crystal; symmetry; system; method; remark; result
Ag2Zn2TeO6; C2/m; (0 1 0) facet, 13.8 Å film; mBEEF; doubtful: it includes the strain energy of another functional's geometry; surface energy 0.54 J/m2
TiMo5Ge2; P-4m2; neutral Mo vacancy (next to 4 Ge, 8 Mo and 2 Ti), 32-atom cell; r2SCAN; -; "mean outward shift of the defect site's first shell of neighbours -0.017 Å; largest shift of a host atom 0.147 Å"
tialite (Al2TiO5); -; Cr incorporated on the Al sublattice, 8.33% Cr; PBEsol+SOC; -; "net spin moment of the cell 3 μB; largest spin moment on one atom 2.682 μB; largest orbital moment on one atom, in size 0.033 μB"
WV2IrO8; Imm2; Sc substituting for V (site 2 of 2), 1 in 6; r2SCAN; -; "lattice constant a 6.526 Å; lattice constant b 6.585 Å; lattice constant c 5.972 Å; mean distance from the doped site to its 6 nearest neighbours 2.087 Å; change in volume per atom 1.483 %"